Simulation summary

| formula | space group | system | theory | remark | result | experimental value |
|---|---|---|---|---|---|---|
| Pca2_1 ZrO<sub>2</sub>:(Gd,Ti) with 12.5% Gd and 6.25% Ti on the cation sublattice and 3.12% charge-compensating V_O on the O sublattice | - | stress-free, one quasi-random Zr26Gd4Ti2O62 cell | DFT (r2SCAN) | the polar phase is strongly distorted | mean static permittivity (at fixed strain) 27.8; static permittivity along the long axis a (at fixed strain) 23.3; static permittivity along b (at fixed strain) 29.0; static permittivity along the polar axis c (at fixed strain) 31.1 | - |
| Si | - | complex of substitutional aluminum and substitutional aluminum, charge 0, atom: Si with 3 Si at 2.34 to 2.37 Å and 1 Al at 2.39 Å, 2.4 Å from the defect | HSE06 ΔSCF on r²SCAN geometries | such values missed their lab check; one k-point can split like atoms by about 0.3 eV; the frozen core may make Si's shifts 10 to 20% too large | core-level Si 2p binding-energy shift (relative to the perfect crystal) -0.41 eV | - |
| Ne + Ru system (two neutral atoms in free space) | - | lowest electronic state found, head-on collision, by centre-of-mass energy | scalar-relativistic PBE0 | not checked against measurements | distance of closest approach (at 1 eV) 2.069 Å; distance of closest approach (at 3 eV) 1.770 Å; distance of closest approach (at 10 eV) 1.451 Å; distance of closest approach (at 30 eV) 1.191 Å; distance of closest approach (at 100 eV) 0.914 Å; distance of closest approach (at 300 eV) 0.682 Å | - |
| α-quartz SiO2 | P3221 | C on Si's site next to interstitial Li, charge +1, atom: O with 1 C at 1.43 Å, 1 Si at 1.68 Å and 1 Li at 1.95 Å, 1.4 Å from the defect | PBEsol ΔSCF on r²SCAN geometries | such values missed their lab check | core-level O 1s binding-energy shift (relative to the perfect crystal) 1.64 eV | - |
| amorphous In-Ga-Zn-O (In:Ga:Zn = 4:1:1) | - | O atom (bonded to 2 In and 1 Zn at 1.93 to 2.08 Å), defect-free, quenched sample 1 | DFT (r2SCAN) | such values missed their lab check; a learned potential made the glass | quadrupole coupling C_Q of ¹⁷O 5.05 MHz; field-gradient asymmetry η 0.16 | - |
| bare Cu(111) surface | - | reaction Hf(NMe2)4 → Hf(NMe2)3* + NMe2* (Hf(NMe2)4 = tetrakis(dimethylamido)hafnium) at a full inhibitor layer of butylphosphonic acid (bound by BuPO3H2 → PC4H10O3* + ½ H2; 5.4 per nm²), less one molecule per cell,, 1.48 nm² cell | optB88-vdW//r²SCAN+rVV10 | not checked against measurements; a surface atom is drawn up, over an unknown barrier; from a constrained structure, not a true saddle; the inhibitors move aside, over an unknown barrier; the reference layer relaxed to a lower form | transition-state energy (relative to the separated reactants) 2.51 eV; activation barrier (from the adsorbed state) 3.25 eV | - |
| decomposition of surface-bound cyclo[CH(SiCl<sub>3</sub>)CHCHCHCH] to surface cyclopentadienyl and surface SiCl<sub>3</sub> on CoSi<sub>2</sub>(110) terminated by both Co and Si | - | - | RPBE//rev-vdW-DF2 | not checked against measurements | reaction energy (each species adsorbed separately) -0.28 eV | - |
| amorphous InGaZnO4 | - | In atom (bonded to 5 O; 3.98 Å from the defect) at an O vacancy (charge +2; the missing O was bonded to 2 In and 1 Zn; nearest metals Zn at 2.0 Å, In at 2.1 Å, In at 2.3 Å, Zn at 2.7 Å and Zn at 3.1 Å) | DFT (r2SCAN) | not checked against measurements; a learned potential made the glass; without the cell's charged background, about 0.2 eV higher per unit of positive charge; with the core hole its sign may differ | initial-state In 1s binding-energy shift (relative to its element's mean in the defect-free film) 0.33 eV; initial-state In 1s binding-energy shift (relative to the same atom without the defect) 0.23 eV | - |
| wurtzite Al<sub>0.75</sub>Sc<sub>0.25</sub>N with Be on 12.5% of the cation sites and compensating vacancies on 4.17% of the N sites | - | stress-free, one quasi-random Al30Sc12Be6N46 cell, single domain | DFT (PBEsol) | not checked against measurements; functionals disagree widely | piezoelectric constant e33 2.41 C/m² | - |
| amorphous In-Ga-Zn-O (In:Ga:Zn = 1:1:4) | - | Zn atom (bonded to 4 O at 1.97 to 2.00 Å), defect-free, quenched sample 4 | DFT (r2SCAN) | such values missed their lab check; a learned potential made the glass | quadrupole coupling C_Q of ⁶⁷Zn 22.6 MHz; field-gradient asymmetry η 0.78 | - |
| gas-phase negative ion formation via e⁻ + MoOCl(OH) → MoO(OH) + Cl⁻ | - | - | ωB97M-V//ωB97X-D3(BJ) | not checked against measurements | thermochemical threshold energy at 0 K 0.76 eV | - |
| a Ga vacancy near the interface of Al2O3 on GaN(0001) | - | 6.1 Å into the GaN from interface 1, the Ga face, (0001), of GaN against Al2O3, at a site bonded to 4 N, Fermi level at the VBM of GaN, against α-Ga | hybrid DFT (HSE06) | one site in one model; a hybrid's energy for a metal is a doubtful reference; not checked against measurements | formation energy (charge 0) 7.91 eV; formation energy (charge -1) 9.31 eV; formation energy (charge -2) 11.13 eV | - |
| amorphous HfO<sub>2</sub> with 6.7 OH/nm² | - | reaction O-H* + HfCp2Cl2 → O-Hf(C5H5)2Cl* + HCl (HfCp2Cl2 = dichlorobis(cyclopentadienyl)hafnium), 1.19 nm² cell, gas at 10 Pa | transition-state theory on r²SCAN+rVV10 | not checked against measurements; one patch of a glass that a learned potential made | Arrhenius activation energy of desorption of the gaseous product (250 °C) 0.45 eV; log10 of the prefactor of desorption of the gaseous product in s⁻¹ (250 °C) 15.1; log10 of the rate constant of desorption of the gaseous product in s⁻¹ (250 °C) 10.8 | - |
| amorphous In-Ga-Zn-O (In:Ga:Zn = 5:1:6) | - | In atom (bonded to 4 O; to 5 O without the defect; 2.47 Å from the defect) at an O vacancy (charge +2; the missing O was bonded to 2 In and 2 Zn; nearest metals In at 2.5 Å, Zn at 2.6 Å, Zn at 2.6 Å, Zn at 2.6 Å and In at 2.7 Å) | DFT (r2SCAN) | not checked against measurements; a learned potential made the glass; without the cell's charged background, about 0.2 eV higher per unit of positive charge; with the core hole its sign may differ | initial-state In 1s binding-energy shift (relative to its element's mean in the defect-free film) 0.97 eV; initial-state In 1s binding-energy shift (relative to the same atom without the defect) 0.68 eV | - |
| sphalerite-type GaN with Zn and Ti occupying 8.33% and 8.33% of the cation sublattice, respectively | - | stress-free, one quasi-random Ga40Zn4Ti4N48 cell | r²SCAN+rVV10 | not checked against measurements | lattice constant a 4.505 Å | - |
| V<sub>4</sub>O<sub>7</sub> | P-1 | - | optB88-vdW//rev-vdW-DF2 | not checked against measurements; open d shells are described poorly without a U | formation energy -2.60 eV per atom | formation enthalpy = -631 kcal/mol, or -2.49 eV/atom (298 K) |
| β-Ga<sub>2</sub>O<sub>3</sub> | C2/m | substitutional silver impurity at the gallium site, on the Ga site with 6 O neighbours at a mean 2.00 Å, net spin 1 μB at charge +1 and 2 μB at charge 0 | DFT (r2SCAN) | such values missed their lab check | emission width at 0 K (electron capture at charge +1) 0.53 eV | - |
| Mo<sub>3</sub>Al | Pm-3n | interstitial fluorine, under 1 bar of F2, if no compound forms | PBEsol on rescaled r²SCAN geometries | not checked against measurements | log10 of the solubility in F atoms per host atom (100 °C) -22.6; log10 of the solubility in F atoms per host atom (400 °C) -14.3; log10 of the solubility in F atoms per host atom (800 °C) -10.4 | - |
| the reaction SiF4* → SiF3* + F* on Si-terminated tetragonal MoSi2(112) | - | - | harmonic transition-state theory on r²SCAN+rVV10//rev-vdW-DF2 | the same calculation in rev-vdW-DF2 missed its lab check on barriers; DFT didn't follow the whole path | log10 of the forward rate constant in s⁻¹ (200 °C) 2.1; log10 of the forward rate constant in s⁻¹ (300 °C) 3.8; log10 of the forward rate constant in s⁻¹ (400 °C) 4.9; log10 of the backward rate constant in s⁻¹ (300 °C, per site at unit coverages) -4.7; log10 of the reaction probability per collision from the gas (300 °C) -9.0 | - |
| alpha-BeO | - | interstitial hydrogen, charge -1, no free-carrier scattering, 1e20 defects/cm³ | PBEsol (partly with r²SCAN force constants) + T-matrix and Boltzmann transport | the same calculation in r2SCAN missed its lab check on dopants that give free carriers; the defect's scattering is probably a little low | lattice thermal conductivity at 300 K (perpendicular to c) 206 W/(m K); lattice thermal conductivity at 300 K (along c) 216 W/(m K) | - |
| *CH<sub>2</sub>CH → *C<sub>2</sub>H<sub>2</sub> + *H on C54-TiSi<sub>2</sub>(111) (Si-terminated) | - | - | harmonic transition-state theory on RPBE//rev-vdW-DF2 | - | log10 of the forward rate constant in s⁻¹ (200 °C) 6.4; log10 of the forward rate constant in s⁻¹ (300 °C) 7.6; log10 of the forward rate constant in s⁻¹ (400 °C) 8.4; log10 of the backward rate constant in s⁻¹ (300 °C, per site at unit coverages) 7.3 | - |
| gaseous MoCp(NH2)⁻ | - | doublet, anion of: amido(cyclopentadienyl)molybdenum | r²SCAN-D4//ωB97X-D3(BJ) | - | electronic energy of the quartet relative to the doublet 0.17 eV | - |
| second intermediate in the aqueous oxidation of the Ge-Si bond of GeHF2-SiH3 (a cluster model of SiGe) by HO2⁻ | - | 3 further explicit waters, etchant at 1 mol/L, multistep oxidation; at this point: with the bond broken and nothing in its place | B3LYP-D4/C-PCM | - | Ge-Si distance (bond to the leaving group) 4.533 Å | - |
| the gas-phase reaction RuCpEt(CO)2 + H2O → RuCp(OH)(CO)2 + C2H6 | - | - | CCSD(T)//PBE0-D3(BJ) | not checked against measurements; the barrier from the reactants' complex may be much higher | activation enthalpy at 298 K (one step, from separated reactants) 222.0 kJ/mol | - |
| zinc-blende GaAs | F-43m | Cl on As's site, charge 0, atom: Ga with 3 As at 2.40 to 2.44 Å and 1 Cl at 2.41 Å, 2.4 Å from the defect | DFT (r2SCAN) | - | Bader charge of Ga (ground state) 0.76 e; change in the Bader charge of Ga (from the perfect crystal) 0.09 e | - |
| 4H-SiC | P6<sub>3</sub>mc | interstitial iron, 4H polytype, charge 0, spin 1, about C3v symmetry, nucleus: C with 4 Si at 1.88 to 1.89 Å, 4.63 Å from the atom with the most spin, mean of 3 alike | r²SCAN on HSE06 geometries | - | net spin on the atom (in its Voronoi cell) 0.014 electrons | - |
| hydroxylated ZrO<sub>2</sub>(-111) in the monoclinic phase, with 4.5 bridging OH/nm² | - | tricarbonyl(trimethylenemethane)ruthenium adsorbed on a full inhibitor layer of 3-hexyne (bound by hexyne + H* → C6H11*; 3.0 per nm²), 1.33 nm² cell | rev-vdW-DF2//r²SCAN+rVV10 | not checked against measurements | molecular adsorption energy (negative if bound) -0.37 eV | - |
| near-interfacial Ag_i defect in an a-HfO<sub>2</sub>/a-In<sub>3</sub>GaZn<sub>2</sub>O<sub>8</sub> stack | - | 0.5 Å into the amorphous In3GaZn2O8 from interface 2, bonded to 4 O at charge +3, bonded to 3 O + 1 Zn at charge +1, Fermi level at the VBM of amorphous In3GaZn2O8, against fcc Ag | DFT (r2SCAN) | one site in one model; includes a wider rearrangement of the stack; not checked against measurements | formation energy (charge +3) -0.13 eV; formation energy (charge +2) -0.05 eV; formation energy (charge +1) 0.24 eV | - |
| AB-type thermal ALD cycle (A = Ru(CO)<sub>5</sub>, B = SiH<sub>3</sub>Cl) for RuSi on the Ru/Si termination of CsCl-type RuSi(110) | - | doses: 10 Pa for 2 s then 100 Pa for 10 s, with 5 s purges | a mean-field microkinetic model on RPBE//rev-vdW-DF2 (worse than guessing on published processes) | this model missed its lab check; growth from the precursor alone may be false; the model has no sink for the precursor's carbon, so any that stays limits growth; saturation is unsure, as dense layers rebuild the surface; unlimited, CVD-like growth from an endless supply of gas, off the film's composition, with solid C favoured | net Ru growth per cycle (100 °C) 3.8 atoms/nm²; net Si growth per cycle (100 °C) 0.00 atoms/nm² | - |
| Ge | - | substitutional carbon, neutral, 1e20 defects/cm³ | HSE06 (partly with r²SCAN force constants) + T-matrix and Boltzmann transport | the same calculation in r2SCAN missed its lab check | lattice thermal conductivity at 300 K (with only the defect's mass change) 57.0 W/(m K); lattice thermal conductivity at 300 K (with only the defect's force-constant change) 55.0 W/(m K) | - |
| gas-phase dissociation SiMe2(OSiMe3)2 → SiMe2(OSiMe3) + OSiMe3 | - | parent molecule: octamethyltrisiloxane | ωB97M-V//ωB97X-D3(BJ) | not checked against measurements | bond dissociation energy at 0 K 6.13 eV | - |
| beta-Si<sub>3</sub>N<sub>4</sub> | P6<sub>3</sub>/m | complex of a substitutional phosphorus impurity at the silicon site and a substitutional phosphorus impurity at the silicon site, charge +1, spin 1/2, about C1 symmetry, nucleus: Si with 4 N at 1.73 to 1.76 Å, 2.94 Å from the atom with the most spin | DD-PBE0 on HSE06 geometries | this charge is never the stable one | net spin on the atom (in its Voronoi cell) 0.004 electrons | - |